Computed values

| Formula | Symmetry | Case | Method | Remark | Computed bandgap [eV] | measured |
|---|---|---|---|---|---|---|
| AuAlSe2O8 | C2/m | - | DD-r2SCANH | - | 5.0 | - |
| TiPdIn | P63/mmc | on the lattice of TiPdAl | HSE12 | - | 0.0 | - |
| trigonal GeSi2 | P-3m1, trigonal | +1% biaxial strain in (0001), no Poisson relaxation | DFT-HSE06 | - | 1.1 | - |
| trigonal WSnS3Se | P3m1, trigonal | - | r2SCAN+SOC | - | 0.0 | - |
| Mn2Ru4Al3In3 | I4/mmm | - | LDA+SOC | - | 0.0 | - |
| orthorhombic ordered K0.6Li0.4I | Imm2, orthorhombic | - | DFT-HSE06 | - | 4.8 | - |
| triclinic ordered HgIn0.5Al0.5I2 | P1, triclinic | under biaxial strain of +2.25% in the (001) plane | DFT (LDA) | - | 1.4 | - |
| trigonal RhAgCs2Cl6 | P-3m1, trigonal | under biaxial strain of +1% in the (10-10) plane | DFT-HSE06 | - | 2.6 | - |
| rhombohedral Hg7STe6 | R-3m, rhombohedral | - | DFT-r2SCAN | - | 0.0 | - |
| orthorhombic Pt2Ta | Immm, orthorhombic | at 12 GPa | DFT-r2SCAN | - | 0.0 | - |
| monoclinic ordered Y2In1.5Ga0.5Se | Pm, monoclinic | under uniaxial strain of +2.4% in the [010] direction, other dimensions fixed | DFT-r2SCAN | - | 0.0 | - |
| trigonal ordered SnW0.5Mo0.5Se4 | P3m1, trigonal | at the lattice parameters of Sn2WMoS8 | HSEsol | - | 0.0 | - |
| orthorhombic In3Zn3Pt2PdZr3 | Imm2, orthorhombic | at 10 GPa | DFT-HSE06 | - | 0.0 | - |
| orthorhombic Rh2Ta | Cmmm, orthorhombic | - | DFT-HSE06 | - | 0.0 | - |
| CaTi2O4-type Al2MgO4 | - | - | DFT-HSE06 | - | 7.1 | - |
| SnMo4S3Se7 | P3m1 | - | DFT-HSE06 | - | 0.0 | - |
| triclinic ordered Mo0.75W0.25S3 | P1, triclinic | - | DFT-PBEsol | doubtful: two programs disagree under PBEsol | 1.0 | - |
| AgInRuH6 | P312 | on the lattice of KInRuH6 | DFT-HSE06 | doubtful: this method may have relaxed the cell to another structure than the given one | 1.8 | - |
| rhombohedral Ti2N | R-3m, rhombohedral | at 8 GPa | DFT-PBEsol | - | 0.0 | - |
| monoclinic CdLi2SiSe2STe | Cm, monoclinic | - | DFT (LDA) | - | 1.4 | - |
| rhombohedral MnNa3H6 | R-3, rhombohedral | - | HSEsol | - | 2.4 | - |
| monoclinic PdPtSe4 | P2_1/c, monoclinic | under biaxial strain of +1.5% in the (001) plane | optB88-vdW | - | 0.0 | - |
| tetragonal ZnLiKTe2 | I-4m2, tetragonal | - | r2SCAN+D3(BJ) | - | 2.0 | - |
| hexagonal InTi2C | P6_3/mmc, hexagonal | uniaxial strain ε = -2.25% along [0001] | DFT-HSE06 | - | 0.0 | unstrained InTi2C (P63/mmc): band gap 0 eV (a metal, no gap) |